bare TiN(100), reaction Mo(CO)6 → Mo(CO)5* + CO* at a full inhibitor layer of pivalic acid (bound by tBuCOOH → C5H9O2* + ½ H2; 3.9 per nm²), 1.78 nm² cell, gas at 10 Pa / transition-state theory on rev-vdW-DF2//r²SCAN+rVV10 (remark: not checked against measurements; from a constrained structure, not a true saddle; its electronic state is in doubt; the final products' energy is unknown; the reference layer relaxed to a lower form; with estimated vibrations) / log₁₀ of the net reaction rate per surface site (s⁻¹) at 150 °C, side reactions ignored -72.1 / log₁₀ of the net reaction rate per surface site (s⁻¹) at 250 °C, side reactions ignored -58.7 / log₁₀ of the net reaction rate per surface site (s⁻¹) at 350 °C, side reactions ignored -49.6
amorphous MoO3 with 4.1 OH/nm² (model of the native oxide on Mo), reaction O-H* + Hf(MeCp)2Me2 → O-Hf(MeCp)Me2* + MeCpH (Hf(MeCp)2Me2 = dimethylbis(methylcyclopentadienyl)hafnium), cell footprint 1.46 nm², gas pressure set to 10 Pa / transition-state theory on HSE06-D3(BJ)//r²SCAN+rVV10 (remark: r2SCAN+rVV10 missed its lab check on sticking probabilities; an upper limit; from a constrained structure, not a true saddle; one patch of a glass that a learned potential made; with estimated vibrations) / log₁₀ of the net reaction rate per surface site (s⁻¹) at 150 °C, side reactions ignored -6.7 / log₁₀ of the net reaction rate per surface site (s⁻¹) at 250 °C, side reactions ignored -5.8 / log₁₀ of the net reaction rate per surface site (s⁻¹) at 350 °C, side reactions ignored -5.1 / log₁₀ of the net reaction rate per surface site (s⁻¹) at 450 °C, side reactions ignored -4.6
clean Ru(0001) surface, reaction CH3O3S* → CH3O2S* + O* at a full inhibitor layer of methanesulfonic acid (bound by MeSO3H → CH3SO3* + ½ H2; 5.7 per nm²), 1.57 nm² of surface per supercell / transition-state theory on r²SCAN+rVV10 (remark: this method missed its lab check on layers' densities and losses; faster ways of decomposing weren't searched; the product can fall back, so it assumes a further step that takes 1 s; the products may lie far above their lowest places; with estimated vibrations) / log₁₀ of the net reaction rate per surface site (s⁻¹) at 150 °C, side reactions ignored -16.4 / log₁₀ of the net reaction rate per surface site (s⁻¹) at 250 °C, side reactions ignored -13.0 / log₁₀ of the net reaction rate per surface site (s⁻¹) at 350 °C, side reactions ignored -10.6 / log₁₀ of the net reaction rate per surface site (s⁻¹) at 450 °C, side reactions ignored -9.0
bare W(110), reaction [C11H26NSi]* + HfCp(NMe2)3 → NMe2* + [C11H26NSi]Hf(C5H5)(NMe2)2* (HfCp(NMe2)3 = (cyclopentadienyl)tris(dimethylamido)hafnium) at a full inhibitor layer of (dimethylamino)dimethyl(octyl)silane (bound by SiMe2(nOct)(NMe2) → SiC11H26N* + CH3*; 1.3 per nm²), 1.48 nm² cell, gas at 10 Pa / transition-state theory on r²SCAN+rVV10 (remark: not checked against measurements; from a constrained structure, not a true saddle; the final products' energy is unknown; with estimated vibrations) / log₁₀ of the net reaction rate per surface site (s⁻¹) at 150 °C, side reactions ignored -47.3 / log₁₀ of the net reaction rate per surface site (s⁻¹) at 250 °C, side reactions ignored -39.6 / log₁₀ of the net reaction rate per surface site (s⁻¹) at 350 °C, side reactions ignored -34.4